Simulation summary

## Si, pair made of Zn at a substitutional site and a H interstitial defect (Zn$_{\mathrm{Si}}$–H$_{\mathrm{i}}$), charge 0, spin 1/2, about C1 symmetry, nucleus: Si with 4 Si at 2.36 to 2.37 Å, 7.77 Å from the atom with the most spin
HSE06 results
remark: probably depends on the cell's size
net spin on the atom (in its Voronoi cell): 0.026 electrons
net s spin on the atom (in its PAW sphere): 0.001 electrons
net p spin on the atom (in its PAW sphere): 0.011 electrons
net d spin on the atom (in its PAW sphere): 0.001 electrons

## Ru(0001), with a full layer of H in fcc hollows, N atom (bonded to C and N, and to Ru of the surface) of intact adsorbed 1,2,4-triazole, coverage 0.99 per nm²
RPBE ΔSCF on r²SCAN+rVV10 geometries results
remark: not checked against measurements
core-level N 1s binding-energy shift (relative to N bonded to C and N in gaseous triazole, after adding the adsorbate-free surface's work function): -1.02 eV

## amorphous InGaZnO4 (cooled at 270 K/ps), O atom (bonded to 1 In, 1 Ga and 2 Zn; 3.78 Å from the defect) at an O vacancy (charge 0; the missing O was bonded to 1 In and 2 Ga; nearest metals Ga at 1.7 Å, In at 2.0 Å, Ga at 2.1 Å, Ga at 3.0 Å and Zn at 3.3 Å)
HSE06 on r²SCAN geometries results
remark: such values missed their lab check; a learned potential made the glass
quadrupole coupling C_Q of ¹⁷O: 3.25 MHz

## Σ29 (520)[001] symmetric tilt grain boundary in bcc Mo
RPBE results
remark: not checked against measurements
work of separation: 3.94 J/m²